Relaxed structures from a DFT study of interstitial W inside the layer in free-standing monolayer WSi2N4

They can include metastable forms and reference structures, such as a clean host or a free molecule. Learned potentials proposed many of the starting structures, and made any amorphous part.

A slab (N144Si72W37, charge -2), relaxed in r2SCAN+rVV10:
253
Lattice="17.354 0 0 -8.677 15.029 0 0 0 23" pbc="T T F"
N 1.526 0.881 7.815
N 15.827 0.882 7.816
N 8.677 13.266 7.814
N 0 3.375 7.894
N -5.755 13.342 7.894
N 5.754 13.342 7.895
N 4.36 0.832 8.011
N 7.235 0.835 8.019
N 10.119 0.835 8.019
N 12.994 0.832 8.011
N 5.786 3.34 8.022
N 8.677 3.34 8.017
N 11.568 3.34 8.022
N 2.9 3.361 8.011
N 14.453 3.361 8.011
N 4.34 5.849 8.019
N 7.231 5.844 8.017
N 10.123 5.844 8.017
N 13.014 5.849 8.019
N -1.447 5.858 8.01
N 1.447 5.858 8.01
N 5.782 8.346 8.019
N 8.677 8.348 8.022
N 11.572 8.346 8.019
N -2.892 8.35 8.015
N 0 8.354 8.01
N 2.891 8.35 8.015
N -4.328 10.847 8.01
N 4.328 10.847 8.01
N 7.217 10.837 8.011
N 10.137 10.837 8.011
N -1.442 10.852 8.01
N 1.442 10.852 8.01
N -2.881 13.354 8.01
N 0 13.358 8.015
N 2.881 13.354 8.01
Si 0 1.63 8.353
Si -7.267 14.214 8.353
Si 7.267 14.215 8.353
Si 2.906 1.678 8.479
Si 5.787 1.666 8.525
Si 8.677 1.669 8.522
Si 11.566 1.666 8.525
Si 14.448 1.678 8.479
Si -1.431 4.173 8.492
Si 1.431 4.173 8.492
Si 4.336 4.179 8.525
Si 7.23 4.174 8.521
Si 10.124 4.174 8.521
Si 13.017 4.179 8.525
Si -2.89 6.681 8.52
Si 0 6.684 8.514
Si 2.89 6.681 8.52
Si 5.784 6.68 8.522
Si 8.677 6.681 8.521
Si 11.57 6.68 8.522
Si -4.337 9.186 8.519
Si -1.445 9.185 8.516
Si 1.445 9.185 8.516
Si 4.336 9.186 8.52
Si 7.226 9.184 8.525
Si 10.128 9.184 8.525
Si -5.779 11.704 8.491
Si -2.889 11.687 8.514
Si 0 11.688 8.516
Si 2.889 11.687 8.514
Si 5.779 11.704 8.492
Si 8.677 11.673 8.479
Si -4.348 14.182 8.491
Si -1.447 14.192 8.519
Si 1.447 14.192 8.52
Si 4.348 14.182 8.492
N 0 1.922 10.079
N -7.013 14.068 10.079
N 7.013 14.068 10.079
N 2.887 1.667 10.233
N 14.467 1.667 10.233
N -1.446 4.203 10.236
N 1.446 4.203 10.236
N 0 6.693 10.247
N -4.334 9.181 10.25
N -1.444 9.186 10.247
N 1.444 9.186 10.247
N -5.761 11.675 10.236
N -2.881 11.683 10.246
N 0 11.687 10.247
N 2.881 11.683 10.247
N 5.761 11.675 10.236
N 8.677 11.694 10.233
N -4.315 14.181 10.236
N -1.441 14.192 10.25
N 4.315 14.181 10.236
N 5.785 1.669 10.254
N 8.677 1.671 10.251
N 11.569 1.669 10.254
N 4.337 4.176 10.254
N 7.231 4.175 10.25
N 10.123 4.175 10.25
N 13.017 4.176 10.254
N -2.893 6.685 10.25
N 2.893 6.685 10.25
N 5.786 6.679 10.251
N 8.677 6.679 10.25
N 11.568 6.679 10.251
N 4.334 9.181 10.25
N 7.23 9.185 10.254
N 10.124 9.185 10.254
N 1.441 14.192 10.25
W 0 0.001 10.414
W 8.677 0 11.501
W -1.446 2.54 11.5
W 1.446 2.54 11.5
W 4.328 2.499 11.5
W 7.229 2.505 11.5
W 10.125 2.505 11.501
W 13.026 2.499 11.501
W -2.887 5.017 11.501
W 0 5.027 11.501
W 2.887 5.017 11.5
W 5.784 5.008 11.5
W 8.677 5.01 11.501
W 11.57 5.008 11.501
W -4.338 7.515 11.501
W -1.446 7.52 11.501
W 1.446 7.52 11.501
W 4.338 7.515 11.501
W 7.231 7.516 11.5
W 10.122 7.516 11.5
W -5.776 10.021 11.5
W -2.887 10.017 11.501
W 0 10.02 11.501
W 2.887 10.017 11.501
W 5.775 10.021 11.5
W 8.677 10.031 11.5
W -7.201 12.507 11.5
W -4.324 12.516 11.5
W -1.442 12.521 11.501
W 1.441 12.521 11.501
W 4.324 12.516 11.501
W 7.201 12.507 11.5
W -5.755 15.012 11.5
W -2.889 15.021 11.5
W 2.889 15.021 11.501
W 5.755 15.012 11.5
W 0 0.001 12.586
N 5.785 1.669 12.746
N 8.677 1.671 12.75
N 11.569 1.669 12.747
N 4.337 4.176 12.747
N 13.017 4.175 12.747
N 5.786 6.679 12.75
N 11.568 6.679 12.75
N 7.23 9.185 12.747
N 10.124 9.185 12.746
N 2.887 1.667 12.768
N 14.467 1.667 12.768
N -1.446 4.203 12.765
N 1.446 4.203 12.765
N 7.231 4.175 12.751
N 10.123 4.175 12.751
N -2.893 6.685 12.751
N 0 6.693 12.755
N 2.893 6.685 12.751
N 8.677 6.679 12.751
N -4.334 9.181 12.751
N -1.444 9.186 12.754
N 1.444 9.186 12.754
N 4.334 9.181 12.751
N -5.761 11.675 12.764
N -2.881 11.683 12.754
N 0 11.687 12.754
N 2.881 11.683 12.755
N 5.761 11.675 12.765
N 8.677 11.695 12.768
N -4.315 14.181 12.764
N -1.441 14.192 12.751
N 1.441 14.192 12.751
N 4.315 14.181 12.765
N 0 1.922 12.922
N -7.013 14.068 12.921
N 7.013 14.068 12.921
Si 2.906 1.678 14.522
Si 5.788 1.666 14.476
Si 8.677 1.669 14.48
Si 11.566 1.666 14.476
Si 14.448 1.678 14.522
Si -1.431 4.173 14.509
Si 1.431 4.173 14.509
Si 4.337 4.179 14.476
Si 7.23 4.174 14.48
Si 10.124 4.174 14.48
Si 13.017 4.179 14.476
Si -2.89 6.681 14.482
Si 0 6.684 14.487
Si 2.89 6.681 14.482
Si 5.784 6.68 14.479
Si 8.677 6.681 14.48
Si 11.57 6.68 14.48
Si -4.337 9.186 14.482
Si -1.445 9.185 14.485
Si 1.445 9.185 14.485
Si 4.336 9.186 14.482
Si 7.226 9.184 14.476
Si 10.128 9.184 14.476
Si -5.779 11.704 14.509
Si -2.889 11.688 14.487
Si 0 11.688 14.485
Si 2.889 11.687 14.487
Si 5.779 11.704 14.509
Si 8.677 11.673 14.522
Si -4.348 14.182 14.509
Si -1.447 14.192 14.482
Si 1.447 14.192 14.482
Si 4.348 14.182 14.509
Si 0 1.63 14.648
Si -7.267 14.215 14.646
Si 7.266 14.214 14.647
N 4.36 0.832 14.99
N 7.235 0.835 14.982
N 10.119 0.835 14.982
N 12.994 0.832 14.99
N 5.786 3.34 14.979
N 8.677 3.34 14.984
N 11.568 3.34 14.979
N 2.901 3.361 14.99
N 14.453 3.36 14.99
N 4.34 5.849 14.982
N 7.231 5.844 14.984
N 10.123 5.844 14.984
N 13.014 5.849 14.982
N -1.447 5.858 14.992
N 1.447 5.858 14.991
N 5.782 8.346 14.982
N 8.677 8.348 14.979
N 11.572 8.346 14.982
N -2.892 8.35 14.986
N 0 8.354 14.991
N 2.891 8.35 14.986
N -4.328 10.847 14.991
N 4.328 10.847 14.991
N 7.217 10.837 14.99
N 10.137 10.837 14.989
N -1.442 10.852 14.991
N 1.442 10.852 14.991
N -2.881 13.354 14.991
N 0 13.358 14.986
N 2.881 13.354 14.991
N 0 3.375 15.107
N -5.755 13.342 15.106
N 5.754 13.342 15.106
N 1.526 0.882 15.185
N 15.828 0.881 15.185
N 8.677 13.266 15.186

A slab (N144Si72W37, charge -2), relaxed in HSE06:
253
Lattice="17.3367 0 0 -8.6683 15.014 0 0 0 23" pbc="T T F"
N 1.524 0.88 7.825
N 15.812 0.88 7.824
N 8.668 13.253 7.824
N 0 3.374 7.9
N -5.747 13.327 7.901
N 5.748 13.328 7.901
N 4.356 0.831 8.021
N 7.228 0.834 8.028
N 10.109 0.834 8.028
N 12.981 0.831 8.02
N 5.78 3.337 8.031
N 8.668 3.337 8.026
N 11.557 3.337 8.031
N 2.898 3.357 8.02
N 14.439 3.357 8.02
N 4.336 5.843 8.028
N 7.224 5.839 8.026
N 10.113 5.839 8.026
N 13 5.843 8.028
N -1.446 5.852 8.019
N 1.446 5.852 8.019
N -2.889 8.342 8.024
N 0 8.346 8.019
N 2.889 8.342 8.024
N 5.776 8.337 8.028
N 8.668 8.34 8.031
N 11.56 8.337 8.028
N -4.324 10.836 8.019
N -1.441 10.841 8.019
N 1.441 10.841 8.019
N 4.324 10.836 8.019
N 7.21 10.826 8.02
N 10.127 10.826 8.02
N -2.878 13.34 8.019
N 0 13.345 8.024
N 2.878 13.34 8.019
Si 0 1.631 8.358
Si -7.257 14.198 8.359
Si 7.257 14.199 8.36
Si 2.902 1.676 8.489
Si 5.782 1.664 8.534
Si 8.668 1.667 8.531
Si 11.555 1.664 8.534
Si 14.434 1.676 8.489
Si -1.429 4.169 8.501
Si 1.429 4.169 8.501
Si 4.332 4.175 8.534
Si 7.223 4.17 8.53
Si 10.114 4.17 8.53
Si 13.005 4.175 8.534
Si -2.887 6.674 8.529
Si 0 6.677 8.523
Si 2.887 6.674 8.528
Si 5.778 6.673 8.531
Si 8.668 6.674 8.53
Si 11.559 6.673 8.531
Si -4.332 9.177 8.529
Si -1.444 9.176 8.525
Si 1.444 9.176 8.525
Si 4.332 9.177 8.529
Si 7.219 9.175 8.534
Si 10.118 9.175 8.534
Si -5.773 11.692 8.501
Si -2.886 11.676 8.523
Si 0 11.677 8.525
Si 2.886 11.676 8.524
Si 5.773 11.692 8.501
Si 8.668 11.662 8.489
Si -4.344 14.167 8.501
Si -1.445 14.177 8.529
Si 1.445 14.177 8.529
Si 4.344 14.167 8.501
N 0 1.919 10.083
N -7.007 14.055 10.084
N 7.007 14.054 10.084
N 2.886 1.666 10.243
N 14.451 1.666 10.242
N -1.444 4.197 10.245
N 1.445 4.197 10.245
N -5.756 11.664 10.245
N 5.756 11.665 10.245
N 8.668 11.682 10.242
N -4.312 14.166 10.245
N 4.312 14.167 10.245
N 5.779 1.667 10.263
N 8.668 1.67 10.26
N 11.558 1.667 10.263
N 4.333 4.171 10.263
N 7.224 4.171 10.259
N 10.113 4.171 10.259
N 13.004 4.171 10.263
N -2.89 6.678 10.258
N 0 6.686 10.255
N 2.89 6.678 10.258
N 5.78 6.672 10.26
N 8.668 6.673 10.259
N 11.556 6.672 10.26
N -4.33 9.172 10.258
N -1.443 9.177 10.255
N 1.443 9.177 10.255
N 4.33 9.172 10.258
N 7.222 9.176 10.263
N 10.114 9.176 10.263
N -2.879 11.671 10.255
N 0 11.675 10.255
N 2.879 11.671 10.255
N -1.44 14.178 10.258
N 1.44 14.178 10.258
W 0 0.001 10.418
W 8.668 0 11.5
W -1.445 2.536 11.5
W 1.445 2.536 11.5
W 4.325 2.497 11.5
W 7.222 2.502 11.501
W 10.115 2.502 11.501
W 13.012 2.497 11.5
W -2.884 5.012 11.5
W 0 5.021 11.5
W 2.884 5.012 11.5
W 5.778 5.003 11.501
W 8.668 5.005 11.501
W 11.559 5.003 11.501
W -4.334 7.507 11.5
W -1.444 7.513 11.5
W 1.444 7.513 11.5
W 4.334 7.507 11.5
W 7.224 7.508 11.501
W 10.112 7.508 11.501
W -5.77 10.01 11.5
W -2.885 10.007 11.5
W 0 10.009 11.5
W 2.885 10.007 11.5
W 5.77 10.01 11.5
W 8.668 10.02 11.5
W -7.195 12.495 11.5
W -4.32 12.503 11.5
W -1.44 12.509 11.5
W 1.44 12.509 11.5
W 4.32 12.503 11.5
W 7.195 12.495 11.5
W -5.75 14.997 11.5
W -2.886 15.006 11.5
W 2.886 15.006 11.5
W 5.75 14.998 11.5
W 0 0.001 12.582
N 5.779 1.667 12.738
N 8.668 1.67 12.742
N 11.558 1.667 12.738
N 4.333 4.171 12.738
N 7.224 4.171 12.742
N 10.113 4.171 12.742
N 13.004 4.171 12.738
N -2.89 6.678 12.742
N 0 6.686 12.746
N 2.89 6.678 12.742
N 5.78 6.672 12.742
N 8.668 6.673 12.742
N 11.557 6.672 12.742
N -4.33 9.172 12.742
N -1.443 9.176 12.745
N 1.443 9.176 12.745
N 4.33 9.172 12.742
N 7.222 9.176 12.738
N 10.114 9.176 12.738
N -2.879 11.671 12.746
N 0 11.675 12.745
N 2.878 11.671 12.746
N -1.44 14.178 12.742
N 1.44 14.178 12.742
N 2.885 1.666 12.758
N 14.451 1.666 12.758
N -1.444 4.197 12.755
N 1.444 4.197 12.755
N -5.756 11.665 12.755
N 5.756 11.665 12.755
N 8.668 11.682 12.758
N -4.312 14.166 12.755
N 4.312 14.167 12.755
N 0 1.919 12.917
N -7.007 14.054 12.917
N 7.007 14.055 12.917
Si 2.903 1.676 14.512
Si 5.782 1.664 14.467
Si 8.668 1.667 14.471
Si 11.555 1.664 14.467
Si 14.434 1.676 14.511
Si -1.429 4.169 14.499
Si 1.429 4.169 14.499
Si 4.332 4.175 14.467
Si 7.223 4.17 14.471
Si 10.114 4.17 14.472
Si 13.005 4.175 14.467
Si -2.887 6.674 14.472
Si 0 6.677 14.477
Si 2.887 6.674 14.472
Si 5.778 6.673 14.471
Si 8.668 6.674 14.472
Si 11.559 6.673 14.471
Si -4.332 9.177 14.472
Si -1.444 9.176 14.476
Si 1.444 9.176 14.476
Si 4.332 9.177 14.472
Si 7.219 9.175 14.467
Si 10.118 9.175 14.467
Si -5.773 11.692 14.5
Si -2.886 11.676 14.477
Si 0 11.677 14.476
Si 2.886 11.676 14.477
Si 5.773 11.692 14.499
Si 8.668 11.662 14.512
Si -4.344 14.167 14.499
Si -1.445 14.177 14.472
Si 1.445 14.177 14.472
Si 4.344 14.167 14.499
Si 0 1.631 14.642
Si -7.257 14.199 14.641
Si 7.256 14.198 14.641
N 4.356 0.831 14.98
N 7.228 0.834 14.973
N 10.109 0.834 14.974
N 12.981 0.831 14.98
N 5.78 3.337 14.97
N 8.668 3.337 14.976
N 11.557 3.337 14.971
N 2.897 3.357 14.98
N 14.439 3.357 14.98
N 4.336 5.843 14.973
N 7.224 5.839 14.976
N 10.113 5.839 14.976
N 13.001 5.843 14.973
N -1.446 5.852 14.982
N 1.446 5.852 14.982
N -2.889 8.342 14.977
N 0 8.346 14.982
N 2.889 8.342 14.977
N 5.776 8.337 14.973
N 8.668 8.34 14.971
N 11.56 8.337 14.974
N -4.324 10.836 14.982
N -1.441 10.841 14.982
N 1.441 10.841 14.982
N 4.323 10.836 14.982
N 7.21 10.826 14.98
N 10.127 10.826 14.981
N -2.878 13.34 14.982
N 0 13.345 14.977
N 2.878 13.34 14.982
N 0 3.374 15.1
N -5.747 13.328 15.1
N 5.747 13.327 15.1
N 1.524 0.88 15.176
N 15.813 0.88 15.175
N 8.668 13.253 15.176

A slab (N144Si72W37, net moment 6 μB), relaxed in r2SCAN+rVV10:
253
Lattice="17.354 0 0 -8.677 15.029 0 0 0 23" pbc="T T F"
N 1.446 0.835 6.697
N 4.339 0.835 6.697
N 7.231 0.835 6.697
N 10.124 0.835 6.697
N 13.016 0.835 6.698
N 15.908 0.835 6.697
N 0 3.34 6.698
N 2.893 3.34 6.697
N 5.785 3.34 6.697
N 8.677 3.34 6.697
N 11.57 3.34 6.698
N 14.462 3.34 6.698
N -1.446 5.845 6.698
N 1.447 5.845 6.697
N 4.339 5.845 6.697
N 7.231 5.845 6.697
N 10.124 5.845 6.697
N 13.016 5.845 6.697
N -2.892 8.349 6.697
N 0 8.349 6.697
N 2.893 8.349 6.697
N 5.785 8.349 6.697
N 8.677 8.349 6.697
N 11.57 8.349 6.697
N -4.338 10.854 6.697
N -1.446 10.854 6.697
N 1.447 10.854 6.697
N 4.339 10.854 6.697
N 7.231 10.854 6.697
N 10.124 10.854 6.697
N -5.784 13.359 6.697
N -2.892 13.359 6.697
N 0 13.359 6.697
N 2.893 13.359 6.697
N 5.785 13.359 6.697
N 8.677 13.359 6.697
Si 0 1.67 7.19
Si 2.893 1.67 7.19
Si 5.785 1.67 7.19
Si 8.677 1.67 7.191
Si 11.57 1.67 7.191
Si 14.462 1.67 7.19
Si -1.446 4.175 7.191
Si 1.447 4.175 7.19
Si 4.339 4.175 7.19
Si 7.231 4.175 7.19
Si 10.124 4.175 7.19
Si 13.016 4.175 7.191
Si -2.892 6.68 7.19
Si 0 6.68 7.19
Si 2.893 6.68 7.19
Si 5.785 6.68 7.19
Si 8.677 6.68 7.19
Si 11.57 6.68 7.19
Si -4.338 9.184 7.19
Si -1.446 9.184 7.19
Si 1.447 9.184 7.19
Si 4.339 9.184 7.19
Si 7.231 9.184 7.19
Si 10.123 9.184 7.19
Si -5.784 11.689 7.19
Si -2.892 11.689 7.191
Si 0 11.689 7.191
Si 2.893 11.689 7.19
Si 5.785 11.689 7.19
Si 8.677 11.689 7.19
Si -7.231 14.194 7.19
Si -4.338 14.194 7.19
Si -1.446 14.194 7.191
Si 1.447 14.194 7.191
Si 4.339 14.194 7.191
Si 7.231 14.194 7.19
N 0 1.67 8.925
N 2.893 1.67 8.924
N 5.785 1.67 8.925
N 8.677 1.67 8.925
N 11.57 1.67 8.925
N 14.462 1.67 8.925
N -1.446 4.175 8.925
N 1.447 4.175 8.925
N 4.339 4.175 8.925
N 7.231 4.175 8.924
N 10.124 4.175 8.925
N 13.016 4.175 8.925
N -2.892 6.679 8.925
N 0 6.68 8.925
N 2.893 6.68 8.924
N 5.785 6.68 8.924
N 8.677 6.68 8.924
N 11.57 6.68 8.925
N -4.338 9.184 8.925
N -1.446 9.184 8.925
N 1.447 9.184 8.925
N 4.339 9.184 8.924
N 7.231 9.184 8.924
N 10.124 9.184 8.924
N -5.784 11.689 8.925
N -2.892 11.689 8.925
N 0 11.689 8.925
N 2.893 11.689 8.925
N 5.785 11.689 8.925
N 8.677 11.689 8.925
N -7.231 14.194 8.925
N -4.338 14.194 8.925
N -1.446 14.194 8.925
N 1.447 14.194 8.925
N 4.339 14.194 8.925
N 7.231 14.194 8.925
W 0 0 10.175
W 2.893 0 10.175
W 5.785 0 10.175
W 8.677 0 10.175
W 11.57 0 10.175
W 14.462 0 10.175
W -1.446 2.505 10.175
W 1.447 2.505 10.175
W 4.339 2.505 10.175
W 7.231 2.505 10.175
W 10.124 2.505 10.175
W 13.016 2.505 10.175
W -2.892 5.01 10.176
W 0 5.01 10.175
W 2.893 5.01 10.175
W 5.785 5.01 10.175
W 8.677 5.01 10.175
W 11.57 5.01 10.175
W -4.338 7.515 10.175
W -1.446 7.515 10.175
W 1.447 7.515 10.175
W 4.339 7.515 10.175
W 7.231 7.515 10.175
W 10.123 7.515 10.175
W -5.784 10.019 10.175
W -2.892 10.019 10.175
W 0 10.019 10.175
W 2.893 10.019 10.175
W 5.785 10.019 10.175
W 8.677 10.019 10.175
W -7.23 12.524 10.175
W -4.338 12.524 10.175
W -1.446 12.524 10.175
W 1.447 12.524 10.175
W 4.339 12.524 10.175
W 7.231 12.524 10.175
N 0.001 1.672 11.427
N 2.893 1.67 11.425
N 5.785 1.67 11.426
N 8.677 1.67 11.426
N 11.57 1.67 11.426
N 14.462 1.67 11.426
N -1.444 4.174 11.428
N 1.445 4.174 11.427
N 4.339 4.175 11.426
N 7.231 4.175 11.426
N 10.123 4.175 11.426
N 13.015 4.175 11.426
N -2.892 6.68 11.426
N 0 6.68 11.425
N 2.893 6.68 11.426
N 5.785 6.68 11.426
N 8.677 6.68 11.426
N 11.57 6.68 11.426
N -4.338 9.184 11.426
N -1.446 9.184 11.426
N 1.447 9.184 11.426
N 4.339 9.184 11.426
N 7.231 9.184 11.426
N 10.123 9.184 11.426
N -5.784 11.689 11.426
N -2.892 11.689 11.426
N 0 11.689 11.426
N 2.893 11.689 11.426
N 5.785 11.689 11.426
N 8.677 11.689 11.426
N -7.23 14.194 11.426
N -4.338 14.194 11.426
N -1.446 14.194 11.426
N 1.447 14.194 11.426
N 4.339 14.194 11.426
N 7.231 14.194 11.426
Si 0 1.659 13.158
Si 2.894 1.669 13.159
Si 5.786 1.67 13.16
Si 8.677 1.67 13.16
Si 11.569 1.67 13.16
Si 14.46 1.669 13.159
Si -1.455 4.18 13.159
Si 1.456 4.18 13.159
Si 4.342 4.175 13.16
Si 7.232 4.175 13.16
Si 10.123 4.175 13.16
Si 13.013 4.175 13.16
Si -2.894 6.682 13.16
Si 0.001 6.682 13.159
Si 2.895 6.682 13.16
Si 5.786 6.68 13.16
Si 8.677 6.68 13.16
Si 11.569 6.68 13.16
Si -4.339 9.185 13.16
Si -1.446 9.185 13.16
Si 1.447 9.185 13.16
Si 4.339 9.185 13.16
Si 7.231 9.184 13.16
Si 10.123 9.184 13.16
Si -5.784 11.689 13.16
Si -2.892 11.689 13.16
Si 0 11.689 13.16
Si 2.893 11.689 13.16
Si 5.785 11.689 13.16
Si 8.677 11.688 13.16
Si -7.229 14.191 13.16
Si -4.338 14.194 13.16
Si -1.446 14.194 13.16
Si 1.446 14.194 13.16
Si 4.338 14.194 13.16
Si 7.23 14.191 13.16
N 1.448 0.833 13.652
N 4.34 0.835 13.653
N 7.231 0.835 13.653
N 10.123 0.835 13.653
N 13.015 0.835 13.653
N 15.907 0.833 13.652
N 0 3.34 13.653
N 2.896 3.339 13.652
N 5.786 3.34 13.653
N 8.677 3.34 13.653
N 11.568 3.34 13.653
N 14.459 3.339 13.652
N -1.446 5.848 13.652
N 1.447 5.847 13.651
N 4.34 5.845 13.653
N 7.231 5.845 13.653
N 10.123 5.845 13.653
N 13.015 5.845 13.653
N 5.785 8.35 13.653
N 8.677 8.349 13.653
N 11.57 8.35 13.653
N -2.892 8.351 13.653
N 0 8.35 13.653
N 2.893 8.351 13.653
N -4.338 10.854 13.653
N -1.446 10.855 13.653
N 1.447 10.855 13.653
N 4.339 10.854 13.653
N 7.231 10.854 13.653
N 10.124 10.854 13.653
N -5.784 13.358 13.653
N -2.892 13.359 13.653
N 0 13.359 13.653
N 2.892 13.359 13.653
N 5.784 13.358 13.653
N 8.677 13.358 13.653
W -0.042 3.398 16.303

A slab (N144Si72W37, net moment 6 μB), relaxed in HSE06:
253
Lattice="17.3367 0 0 -8.6683 15.014 0 0 0 23" pbc="T T F"
N 1.444 0.834 6.417
N 4.334 0.834 6.417
N 7.223 0.834 6.417
N 10.113 0.834 6.417
N 13.002 0.834 6.417
N 15.891 0.834 6.417
N 0 3.336 6.417
N 2.889 3.336 6.417
N 5.778 3.336 6.417
N 8.668 3.336 6.417
N 11.557 3.336 6.417
N 14.447 3.336 6.417
N -1.445 5.839 6.417
N 1.444 5.839 6.417
N 4.334 5.839 6.417
N 7.223 5.839 6.417
N 10.113 5.839 6.417
N 13.002 5.839 6.417
N -2.89 8.341 6.417
N 0 8.341 6.417
N 2.889 8.341 6.417
N 5.778 8.341 6.417
N 8.668 8.341 6.417
N 11.557 8.341 6.417
N -4.335 10.843 6.417
N -1.445 10.843 6.417
N 1.444 10.843 6.417
N 4.334 10.843 6.417
N 7.223 10.843 6.417
N 10.113 10.843 6.417
N -5.779 13.346 6.417
N -2.89 13.346 6.417
N 0 13.346 6.417
N 2.889 13.346 6.417
N 5.778 13.346 6.417
N 8.668 13.346 6.417
Si 0 1.668 6.911
Si 2.889 1.668 6.911
Si 5.778 1.668 6.91
Si 8.668 1.668 6.91
Si 11.557 1.668 6.91
Si 14.447 1.668 6.911
Si -1.445 4.17 6.911
Si 1.444 4.17 6.911
Si 4.334 4.17 6.911
Si 7.223 4.17 6.91
Si 10.113 4.17 6.91
Si 13.002 4.171 6.911
Si -2.89 6.673 6.911
Si 0 6.673 6.911
Si 2.889 6.673 6.911
Si 5.778 6.673 6.91
Si 8.668 6.673 6.91
Si 11.557 6.673 6.91
Si -4.335 9.175 6.91
Si -1.445 9.175 6.91
Si 1.444 9.175 6.91
Si 4.334 9.175 6.91
Si 7.223 9.175 6.91
Si 10.113 9.175 6.91
Si -5.779 11.677 6.91
Si -2.89 11.677 6.91
Si 0 11.677 6.91
Si 2.889 11.677 6.91
Si 5.778 11.677 6.91
Si 8.668 11.677 6.91
Si -7.224 14.18 6.91
Si -4.335 14.18 6.91
Si -1.445 14.18 6.91
Si 1.444 14.18 6.91
Si 4.334 14.18 6.91
Si 7.223 14.18 6.91
N 0 1.668 8.644
N 2.889 1.668 8.644
N 5.778 1.668 8.644
N 8.668 1.668 8.644
N 11.557 1.668 8.644
N 14.447 1.668 8.644
N -1.445 4.171 8.644
N 1.444 4.17 8.644
N 4.334 4.171 8.644
N 7.223 4.17 8.644
N 10.113 4.17 8.644
N 13.002 4.171 8.644
N -2.89 6.673 8.644
N 0 6.673 8.644
N 2.889 6.673 8.644
N 5.778 6.673 8.644
N 8.668 6.673 8.644
N 11.557 6.673 8.644
N -4.335 9.175 8.644
N -1.445 9.175 8.644
N 1.444 9.175 8.644
N 4.334 9.175 8.644
N 7.223 9.175 8.644
N 10.113 9.175 8.644
N -5.779 11.677 8.644
N -2.89 11.677 8.644
N 0 11.677 8.644
N 2.889 11.677 8.644
N 5.778 11.677 8.644
N 8.668 11.677 8.644
N -7.224 14.18 8.644
N -4.335 14.18 8.644
N -1.445 14.18 8.644
N 1.444 14.18 8.644
N 4.334 14.18 8.644
N 7.223 14.18 8.644
W 0 0 9.886
W 2.889 0 9.886
W 5.778 0 9.886
W 8.668 0 9.886
W 11.557 0 9.886
W 14.447 0 9.886
W -1.445 2.502 9.886
W 1.444 2.502 9.886
W 4.334 2.502 9.886
W 7.223 2.502 9.886
W 10.113 2.502 9.886
W 13.002 2.502 9.886
W -2.89 5.005 9.886
W 0 5.005 9.886
W 2.889 5.005 9.886
W 5.778 5.005 9.886
W 8.668 5.005 9.886
W 11.557 5.005 9.886
W -4.335 7.507 9.886
W -1.445 7.507 9.886
W 1.444 7.507 9.886
W 4.334 7.507 9.886
W 7.223 7.507 9.886
W 10.113 7.507 9.886
W -5.779 10.009 9.886
W -2.89 10.009 9.886
W 0 10.009 9.886
W 2.889 10.009 9.886
W 5.778 10.009 9.886
W 8.668 10.009 9.886
W -7.224 12.512 9.886
W -4.335 12.512 9.886
W -1.445 12.512 9.886
W 1.444 12.512 9.886
W 4.334 12.512 9.886
W 7.223 12.512 9.886
N 0 1.669 11.129
N 2.889 1.668 11.128
N 5.778 1.668 11.128
N 8.668 1.668 11.128
N 11.557 1.668 11.128
N 14.447 1.668 11.128
N -1.445 4.17 11.129
N 1.444 4.17 11.129
N 4.334 4.171 11.128
N 7.223 4.171 11.128
N 10.113 4.171 11.128
N 13.002 4.17 11.128
N -2.89 6.673 11.128
N 0 6.673 11.128
N 2.889 6.673 11.128
N 5.779 6.673 11.128
N 8.668 6.673 11.128
N 11.557 6.673 11.128
N -4.335 9.175 11.128
N -1.445 9.175 11.128
N 1.444 9.175 11.128
N 4.334 9.175 11.128
N 7.223 9.175 11.128
N 10.113 9.175 11.128
N -5.779 11.677 11.128
N -2.89 11.677 11.128
N 0 11.677 11.128
N 2.889 11.677 11.128
N 5.778 11.677 11.128
N 8.668 11.677 11.128
N -7.224 14.18 11.128
N -4.335 14.18 11.128
N -1.445 14.18 11.128
N 1.444 14.18 11.128
N 4.334 14.18 11.128
N 7.223 14.18 11.128
Si 0 1.665 12.861
Si 2.89 1.668 12.862
Si 5.779 1.668 12.862
Si 8.668 1.668 12.862
Si 11.557 1.668 12.862
Si 14.446 1.668 12.862
Si -1.448 4.172 12.862
Si 1.447 4.172 12.862
Si 4.335 4.171 12.862
Si 7.223 4.171 12.862
Si 10.112 4.171 12.862
Si 13.001 4.171 12.862
Si -2.891 6.674 12.862
Si 0 6.674 12.862
Si 2.89 6.674 12.862
Si 5.779 6.673 12.862
Si 8.668 6.673 12.862
Si 11.557 6.673 12.862
Si -4.335 9.175 12.862
Si -1.445 9.175 12.862
Si 1.444 9.175 12.862
Si 4.334 9.175 12.862
Si 7.223 9.175 12.862
Si 10.113 9.175 12.862
Si -5.779 11.677 12.862
Si -2.89 11.678 12.862
Si 0 11.678 12.862
Si 2.889 11.678 12.862
Si 5.778 11.677 12.862
Si 8.668 11.677 12.862
Si -7.224 14.179 12.862
Si -4.334 14.18 12.862
Si -1.445 14.18 12.862
Si 1.444 14.18 12.862
Si 4.334 14.18 12.862
Si 7.223 14.179 12.862
N 1.445 0.833 13.355
N 4.334 0.834 13.355
N 7.223 0.834 13.355
N 10.113 0.834 13.355
N 13.002 0.834 13.355
N 15.891 0.833 13.355
N -0.001 3.336 13.356
N 2.89 3.336 13.355
N 5.779 3.336 13.355
N 8.668 3.336 13.355
N 11.557 3.336 13.355
N 14.446 3.336 13.355
N -1.445 5.839 13.355
N 1.445 5.84 13.355
N 4.334 5.839 13.355
N 7.223 5.839 13.355
N 10.112 5.839 13.355
N 13.002 5.839 13.355
N -2.89 8.341 13.355
N 0 8.341 13.355
N 2.889 8.341 13.355
N 5.779 8.341 13.355
N 8.668 8.341 13.355
N 11.557 8.341 13.355
N -4.335 10.843 13.355
N -1.445 10.843 13.355
N 1.444 10.844 13.355
N 4.334 10.843 13.355
N 7.223 10.843 13.355
N 10.113 10.843 13.355
N -5.779 13.345 13.355
N -2.89 13.346 13.355
N 0 13.346 13.355
N 2.889 13.346 13.355
N 5.778 13.345 13.355
N 8.668 13.345 13.355
W 0.09 3.434 16.583
